Calculated properties

## InGaZnO<sub>4</sub> in the amorphous phase, O atom (bonded to 1 In, 1 Ga and 1 Zn; 3.99 Å from the defect) at an O vacancy holding two H (charge 0; as two H on metals; the missing O was bonded to 2 In, 1 Ga and 1 Zn; nearest metals In at 2.1 Å, Zn at 2.2 Å, Ga at 2.3 Å, In at 2.6 Å and Zn at 3.0 Å)
DFT (r2SCAN) results
remark: not checked against measurements; a learned potential made the glass; with the core hole its sign may differ
initial-state O 1s core-level shift (CLS) from the mean O binding energy in the defect-free film: -0.56 eV
initial-state O 1s core-level shift (CLS) from the same atom's binding energy in the pristine structure: 0.02 eV